Compound  Space group  Theory  Result
C3S8  P-1  r2SCAN+rVV10  hole mass (at 6° from [1−10]) 0.66 m_e; hole mass (at 34° from [10−1]) 3.0 m_e; hole mass (at 23° from [101]) 6.0 m_e
Li2Ca7TlN2  Cmmm  r2SCAN  resistivity times mean free path along worst axis 155 ×10⁻¹⁶ Ω m²